Calculated properties

- Hf3TaRu4 (P4/mmm): LDA (VWN) density of states within about 0.4 eV of the Fermi energy 0.637 states/eV per atom
- Hf3Zr2Ti2N7 (C2/m): r²SCAN density of states within about 0.4 eV of the Fermi energy 0.387 states/eV per atom
- Rh2Co8Pt (C2/m): HSE (remark: doubtful: the run may have ended in a false, metastable or unconverged electronic or spin state) density of states within about 0.4 eV of the Fermi energy 0.371 states/eV per atom, spin polarisation near the Fermi level -43.01 %, largest atomic spin magnetic moment 2.233 Bohr magnetons
- NbSe5, Te substituting for Se (next to 1 Nb and 2 Se) in a sheet, 1 of 30 replaced: GGA-PBEsol density of states within about 0.4 eV of the Fermi energy 0.308 states/eV per atom